Calculated properties

The silicon–vacancy complex (Si_Hf–V_O) in tetragonal HfO4Si (space group I41/amd) (charge -1, spin 1/2, about C1 symmetry, nucleus: Si with 3 O at 1.74 to 1.76 Å, part of the defect and with the most spin) was studied in HSE (remark: the isotropic part lacks core polarization), where its ²⁹Si principal hyperfine coupling constant (smallest in magnitude) equals -2355 MHz, its median-magnitude eigenvalue of A(²⁹Si) equals -2357 MHz and its ²⁹Si principal hyperfine coupling constant of largest magnitude equals -2505 MHz. Within r²SCAN, iron diffusion via vacancies in cubic intermetallic ScAl (space group Pm-3m) (on the Sc sublattice, in a pair with one Sc vacancy) (remark: this method missed its lab check; may not be converged with the cell's size) is found to have an activation energy of diffusion at a fixed vacancy concentration of 1.25 eV. Within HSE06 ΔSCF on r2SCAN+rVV10 geometries, a surface N atom (bonded to H and Si, and to V of the adsorbate; donating an H bond to N; level with the adsorbate-free surface's top heavy atom) beside the adsorbed product of the step N-H* + VO(OiPr)3 → N-VO(OiPr)2* + iPrOH on β-Si3N4(0001) with 6.0 NH2 and 6.0 NH per nm² (coverage 0.67 per nm²) (remark: its lab check passed, but had no case like this; the product may have lower forms) is found to have an E_B(N 1s) (adsorbate-free surface E_vac = 0, calibrated to one experimental line) of 401.11 eV and a N 1s binding energy shift relative to the substrate peak of 0.67 eV. Mode I cleavage on (10-10) in hexagonal molybdenum carbide (MoC) (space group P-6m2) (in the WC structure) was studied in r²SCAN (remark: this method missed its lab check; leaves out plastic flow and lattice trapping), where its minimum Griffith mode-I fracture toughness over crack-front directions equals 1.88 MPa m^0.5 and its Griffith fracture toughness K_Ic (max. over crack front orientations) equals 1.99 MPa m^0.5. Within LAK on r2SCAN geometries, a Ga atom (bonded to 5 O at 1.89 to 2.07 Å) in amorphous phase of In-Ga-Zn-O with 3:1:1 cation stoichiometry (sample 7, generated by quenching, no defect introduced) (remark: such values missed their lab check; a learned potential made the glass) is found to have a ⁷¹Ga quadrupole coupling constant (C_Q) of -15.0 MHz. N on Si's site near the interface of nitrided SiO2 on Si(001) (4.2 Å into the Si from interface 1) was studied in r²SCAN (remark: one site in one model; one charge is only metastable; the same calculation in HSE06 missed its lab check), where its trap energy E_T − E_V for the +1/0 transition, referenced to the Si valence band equals -0.18 eV. Within HSE06 ΔSCF, a Ga atom (bonded to 2 O at 1.87 to 2.07 Å and 2 N at 1.96 to 1.97 Å; 2.6 Å from the defect's centre; 0.5 Å into the GaN from the interface at the Ga face (0001) of GaN) at an N vacancy with added 2 F (charge +1; 1.1 Å into the GaN from the interface at the Ga face (0001) of GaN) in a stack of Al2O3 on (0001) GaN (remark: atoms' shifts narrowly missed their lab check; one small model of the interface; the glass has partly ordered; includes a wider rearrangement of the stack) is found to have a Ga 2p binding energy shift referenced to the average in the interior of defect-free GaN of 1.24 eV. Within RPBE//rev-vdW-DF2, the reaction C6H6* → cyclo[CCHCHCHCHCH]* + H* on Si/Ti-terminated Ti5Si3(0001) (remark: the program warned about an electronic state) is found to have an activation energy from the adsorbed reactant of 1.13 eV and an apparent activation energy relative to the gas-phase reactant of 0.76 eV. Within LDA, zb-GaN:Sr,Si with Sr on 16.7% and Si on 16.7% of cation sites (zero stress, one Ga32Sr8Si8N48 special quasirandom structure (SQS)) (remark: not checked against measurements) is found to have a unit-cell parameter a of 4.562 Å. Within r²SCAN, He trapped at a vacancy in Pd (space group Fm-3m) (He next to 12 Pd) (remark: not checked against measurements; run without spin, though r2SCAN would give the crystal moments) is found to have a binding energy of interstitial helium to the vacancy excluding ZPE (positive for attraction) of 2.61 eV and an interstitial He–vacancy binding energy including zero-point energy (positive = attractive) of 2.63 eV. The band of the symmetric Co-Cl stretch of Cl bonded to three Co (mixed with the motion of the slab's own bonds; one mode per cell) at the reacting site after the step HfCl4 → HfCl3* + Cl* on Co(0001) with no preadsorbed species (0.8 nm² per periodic cell) was studied in rev-vdW-DF2 (remark: the product may have lower forms), where its d_avg of the bonds involved in the stretching mode equals 2.326 Å. Within transition-state theory with Eckart tunneling on CCSD(T)//ωB97X-D3(BJ), the exchange reaction BBr3(g) + Al(CH3)2Cl(g) → BBr2Cl(g) + Al(CH3)2Br(g) (remark: not checked against measurements; overstated, as the saddle lies below the reactants; its basis overbinds saddles with such heavy atoms, so the barrier is probably too low) is found to have a decadic logarithm of the reaction rate constant in cm³ per molecule per second at 100 °C in the high-pressure limit of -12.9, a decadic logarithm of the reaction rate constant in cm³ per molecule per second at 200 °C in the high-pressure limit of -13.4, a decadic logarithm of the reaction rate constant in cm³ per molecule per second at 300 °C in the high-pressure limit of -13.7 and a decadic logarithm of the reaction rate constant in cm³ per molecule per second at 400 °C in the high-pressure limit of -13.8.